{"compound": "complex of four-coordinated O with neighboring Sn and Nb atoms in HfO2 under Δμ(O) = −3 eV conditions", "method": "VASP (PBEsol, Makov-Payne)", "remark": "Fermi level 2 eV below the conduction edge", "formation energy [eV]": -0.110}